Calculated properties

| Formula | Space group | Case | Method | Remark | Result |
|---|---|---|---|---|---|
| Ba1 Co1 O7 P2 | No. 2 | Si_P (site 1 of 2), sublattice concentration 1/12 | r2SCAN | - | net spin magnetisation per cell 19 μ_B; maximum site-projected spin moment 2.765 μ_B |
| La3AuAl3 | C2/m | neutral La vacancy (next to 6 Al, 2 Au and 3 La), 42-atom cell | v2-sregTM | - | density of electronic states g(E) within roughly 0.4 eV on either side of the Fermi level 0.683 states/eV per atom |
| (110)-oriented Cu2 Pd1 Y3 surface | No. 123 | film 9.7 angstroms in thickness | PET-OMat-S (machine-learned potential) | - | surface energy per unit area 0.85 J m-2 |
| ordered Sn0.5Ge0.5Se2 | No. 112 | V_Se^×, supercell of 24 atoms | r2SCAN | - | calculated widest gap in the density of states around EF 0.798 eV; calculated E_LUMO − E_HOMO 0.798 eV |
| (110)-oriented Co1 Hf1 Ru1 Zr1 surface | No. 216 | film 6.7 angstroms in thickness | LDA | - | net spin moment 0.00 μB/atom |
| ordered Hf4.5Ti0.5In | No. 123 | H_i^×, 24-atom supercell, referenced to the pure elements | r²SCAN+SOC | doubtful: it includes the strain energy of another functional's geometry | energy of formation -0.70 eV |
| Mo1 Rh2 Ti3 | No. 164 | - | r²SCAN+SOC | - | density of electronic states g(E) within roughly 0.4 eV on either side of the Fermi level 0.479 states/eV per atom |
| Ir4Cu | I4/m | (101) surface, 6.4 Å film | PBEsol | - | surface energy per unit area 3.22 J m-2 |
| Be1 Cu2 S4 Sn1 | No. 5 | - | SCAN0 | - | strong-absorption edge at α = 10 × 10⁴ cm⁻¹ 3.189 eV; optical reflectance for 589 nm light 21.28 %; refractive index at 589 nm 2.713; k at 589 nm 0.000; refractive index at 193 nm 2.994; k at 193 nm 1.094 |
| ordered Hf0.5Zr1.5N | No. 65 | V_N^× (site 3 of 3), 24-atom supercell, referenced to the pure elements | SevenNet-l3i5 (machine-learned potential) | - | energy of formation 3.55 eV |
| (100)-oriented TlSe-type In0.5Ga0.5Te surface | No. 140 | film 16.5 angstroms in thickness | HSE06 | doubtful: it includes the strain energy of another functional's geometry | surface energy per unit area 0.13 J m-2 |
| (010)-oriented N3 Sc1 Y2 surface | No. 71 | film 4.8 angstroms in thickness | MS-PBEl | - | calculated lowest direct band-gap energy E_dir 0.868 eV |
| F1 I2 K1 Sn1 | No. 11 | - | rVV10 | without LO-TO splitting | highest optical phonon frequency at Γ 369 1/cm |
| Mo1 Ru6 | No. 12 | - | HSE06 | doubtful: it includes the strain energy of another functional's geometry | ΔEf 0.11 eV/atom |
| Al1 Pd8 | No. 139 | - | PBEsol | - | volume 14.4 A^3/atom |
| (100)-oriented Au1 Ba1 Ga2 Mg1 surface | No. 44 | film 6.7 angstroms in thickness | r2SCAN | - | surface energy per unit area 0.86 J m-2 |
| Be1 Na1 P1 | No. 194 | V_P^×, supercell of 54 atoms | AK13 | - | calculated widest gap in the density of states around EF 1.578 eV; calculated E_LUMO − E_HOMO 0.000 eV |
| stannite MgCu2SnSe4 | - | V_Se^×, 32-atom supercell, referenced to the pure elements | HSE06 | doubtful: it includes the strain energy of another functional's geometry | energy of formation 1.71 eV |
| Au7 Ga2 Zn2 | No. 44 | - | r2SCAN | - | volume 16.9 A^3/atom |
| Al4 Cu1 Ru1 W2 | No. 25 | V_Al^× (next to 6 Al, 2 Ru and 4 W), supercell of 32 atoms | r²SCAN+SOC | - | density of electronic states g(E) within roughly 0.4 eV on either side of the Fermi level 0.471 states/eV per atom |
| (001)-oriented Co1 Cu8 surface | No. 139 | film 3.6 angstroms in thickness | PBEsol | doubtful | density of electronic states g(E) within roughly 0.2 eV on either side of the Fermi level 0.610 states/eV per atom |
| Al1 Ga6 N7 | No. 119 | C_N (site 2 of 4), 14.3% C substitution | r²SCAN+rVV10 | doubtful | calculated widest gap in the density of states around EF 0.844 eV |
| (101)-oriented Pd2 Rh1 V2 surface | No. 139 | film 8.0 angstroms in thickness | PBEsol | - | work function Φ 4.48 eV |
| (110)-oriented O4 Ti1 V1 surface | No. 109 | film 11.4 angstroms in thickness | LDA+U | - | net spin moment 0.17 μB/atom |
| ordered In0.25Ga0.75SbSeTe2 | No. 6 | - | rev-vdW-DF2 | doubtful: the cell and its end members may not have kept one structure | formation energy referenced to the R3m phases of InSbSeTe2 and GaSbSeTe2 18.80 meV/atom |
| Ag2HfCl6 | P-31m | sheet, 2 layers | r²SCAN+rVV10 | - | IP 7.05 eV |
| Mg3CdTe4 | Pm-3m | - | PBEsol | - | optical reflectance for 589 nm light 36.58 %; refractive index at 589 nm 4.027; k at 589 nm 0.357; refractive index at 193 nm 1.212; k at 193 nm 2.583 |
| In1 S6 Sb3 | No. 36 | - | rVV10 | doubtful | hole effective mass (harmonic mean over directions) 1.086 m₀ |
| Ti4BN2 | Cmcm | C substituting for N, 1 in 12 | HSE06 | - | substitution energy E_sub 1.89 eV |
| (100)-oriented Ca1 P1 Zn1 surface | No. 12 | film 9.6 angstroms in thickness | N12 | - | work function Φ 2.79 eV |
| (110)-oriented Pt3 Rh1 surface | No. 123 | film 7.8 angstroms in thickness | TASK | - | work function Φ 5.26 eV |
| Zr3Ti3Ta2N2 | Fmmm | - | PBEsol | - | K0 177 GPa |